DFT results

We ran r2SCAN on Y2Mn4Zn3C3 (space group C2/c) and found that its magnetic moment per atom is 0.0 μ_B/atom. When BaAgPdF6 (space group P1) is calculated with r2SCAN, the magnetic moment per atom is 0.0 μ_B/atom. When YScIn2 (space group Cmmm) is calculated with r2SCAN, the magnetic moment per atom is 0.0 μ_B/atom. We ran r2SCAN on Cs2NpO2(SO4)2 (space group P21/c) and found that its magnetic moment per atom is 0.1 μ_B/atom. When Ca2PaPuO8 (space group Cmmm) is calculated with r2SCAN, the magnetic moment per atom is 0.1 μ_B/atom. We ran r2SCAN on YFe2Co2 (space group I4/mmm) and found that its magnetic moment per atom is 1.5 μ_B/atom. When CaBiGa2O6 (space group R3) is calculated with r2SCAN, the magnetic moment per atom is 0.0 μ_B/atom. When Tl2VBr4Cl2 (space group C2/m) is calculated with r²SCAN+U+rVV10, the magnetic moment per atom is 0.0 μ_B/atom. When Hf2Cu3Au (space group P4mm) is calculated with r2SCAN, the magnetic moment per atom is 0.1 μ_B/atom. When vesignieite BaCu3V2O8(OH)2 (space group C2/m) is calculated with r2SCAN, the magnetic moment per atom is 0.0 μ_B/atom. When La2GaTe (space group Cmcm) is calculated with r²SCAN+rVV10, the magnetic moment per atom is 0.0 μ_B/atom. When VSbO2Br (space group P21/m) is calculated with r²SCAN+U, the magnetic moment per atom is 0.0 μ_B/atom. When UFeAs2 (space group P4/nmm) is calculated with r2SCAN, the magnetic moment per atom is 0.0 μ_B/atom. We ran r²SCAN+rVV10 on RbKFe2S4 (space group C2) and found that its magnetic moment per atom is 0.0 μ_B/atom. We ran r2SCAN on Y3Ir2Au (space group P4/mmm) and found that its magnetic moment per atom is 0.0 μ_B/atom. We ran r2SCAN on La4NiAl (space group P21/m) and found that its magnetic moment per atom is 0.1 μ_B/atom.